According to GGA-PBEsol, Ni₃AgCu₂In₂ in #160 has an E_f of 0.01 eV atom⁻¹.
According to PET-OMAD-S (machine-learned potential), SnPb₄S₂Te₃ in #107 has an E_f of -0.39 eV atom⁻¹.